Computed values

1. Rb3CmF8 (I4/mmm): r2SCAN meta-GGA energy above hull 2 meV/atom, cohesive energy 4.10 eV/atom, density 4.74 g/cm³, net moment 5 μB per formula unit, formation energy with spin-orbit coupling -3.051 eV/atom
2. Be2Ge2AsP3 (C2, monoclinic): r2SCAN meta-GGA elastic constant (C46) 0.1 GPa
3. LiGdO2 (Pnma): r²SCAN shifted to the HSE06 gap refractive index at long wavelengths 1.88, electronic permittivity 3.53, refractive index at 589 nm 1.91, birefringence at long wavelengths 0.072, birefringence at 589 nm 0.078, Abbe number 43
4. TlIn2CrCl6 (P21/c, monoclinic): r²SCAN+U+rVV10 volume 27 Å³ per atom
5. CsLiLa2Se4 (Cmcm): r²SCAN+rVV10 computed band gap 2.0 eV
6. SrCdIn2Cl6 (P4mm): r²SCAN+rVV10 field gradient Vzz (Sr) -1.95 ×10²¹ V/m², field gradient's asymmetry (Sr) 0.00, quadrupole coupling size (Sr) 14.4 MHz, highest NQR line (Sr) 2.40 MHz, field gradient Vzz (Cd) -0.79 ×10²¹ V/m², field gradient's asymmetry (Cd) 0.00
7. Y8AsP3Te3 (R-3m, rhombohedral): r²SCAN+rVV10 nearest neighbours (Y–P) 2.77 Å, nearest neighbours (Y–As) 2.87 Å, nearest neighbours (Y–Te) 3.09 Å
8. Sr8Ca (I4/mmm): r2SCAN meta-GGA site moments (Ca) 0.04 μB
9. TaV2Mn3 (P4/mmm, tetragonal): r2SCAN meta-GGA interband ε2 (0.5 eV) 76, interband ε2 (0.75 eV) 54, interband ε2 (1 eV) 34, interband ε2 (1.25 eV) 32, interband ε2 (1.5 eV) 33, interband ε2 (2 eV) 26
10. La4IrZn (F-43m, cubic): r2SCAN meta-GGA unscreened plasma energy of free electrons 1.42 eV, lowest plasmon 10.70 eV, plasmonic quality −ε1/ε2 at 633 nm 0.63, sunlight absorbed by an opaque piece 34 %, daylight through a 10 nm film 26 %, mean interband ε2 from 800 to 2500 nm 61
11. Sc2AgSi3 (Fmmm, orthorhombic): r2SCAN meta-GGA (remark: metallic, and in good metals electrons carry most of the heat) bulk over shear modulus 1.98, longitudinal sound speed 6.25 km/s, transverse sound speed 3.43 km/s, mean sound speed 3.83 km/s, Debye temperature 438 K, minimum lattice thermal conductivity 1.1 W/(m K)
12. C9H11AlO2S (P-1, triclinic): r²SCAN+rVV10 elastic constant (C24) 1.4 GPa, elastic constant (C25) -0.3 GPa, elastic constant (C26) 0.1 GPa, elastic constant (C34) -3.2 GPa, elastic constant (C35) -1.3 GPa, elastic constant (C36) -0.1 GPa